Simulation summary

- GeS (#186), under 2 GPa pressure: HSE06 hybrid DFT calculated energy band gap 0.70 eV; vs experiment: GeS (Pnma) at ambient pressure: band gap = 1.65 eV
- NbWMo2S8 (#156): GFN1-xTB (tight binding) DOS within ~0.4 eV of E_F 0.236 states/eV per atom